Calculated properties

compound & space group & method & result \\
\hline
monoclinic C$_8$H$_9$N$_3$O$_3$ & P2$_1$ & r²SCAN+rVV10 & nearest-neighbour H–N distance 1.02 Å; nearest-neighbour C–H distance 1.08 Å; nearest-neighbour O–N distance 1.23 Å; nearest-neighbour C–O distance 1.24 Å; smallest carbon–carbon separation d$_{min}$ 1.38 Å \\
AgCuScF6 & C2/c & r2SCAN meta-GGA & nearest-neighbour Cu–F distance 1.92 Å; nearest-neighbour Sc–F distance 1.97 Å; nearest-neighbour Ag–F distance 2.35 Å \\
B1 K2 N2 Rb1 & I4/mmm & r2SCAN meta-GGA & nearest-neighbour B–N distance 1.35 Å; nearest-neighbour K–N distance 2.76 Å; nearest-neighbour Rb–B distance 3.25 Å \\
tetragonal UAu$_2$Sn & I4/mmm & r2SCAN meta-GGA & nearest-neighbour Au–Sn distance 3.07 Å; nearest-neighbour U–Au distance 3.07 Å \\